We ran BEEF-vdW on WCu2 (P6/mmm) (on the lattice of TiCu2) (remark: without LO-TO splitting) and found that its highest Γ-point phonon frequency is 245 cm-1.
When barium nickel arsenide (BaNiAs) (P-6m2) is calculated with GGA-PBEsol, the mean density of states in a window of roughly ±0.2 eV centred on E_F is 0.952 states/eV per atom, the average Fermi velocity is 2.963 10⁵ m/s, the VRH shear modulus G is 30.05 GPa, the Young's modulus (Voigt–Reuss–Hill average) is 78.75 GPa, the elastic constant C11 is 118.3 GPa and the elastic constant C12 is 67.13 GPa.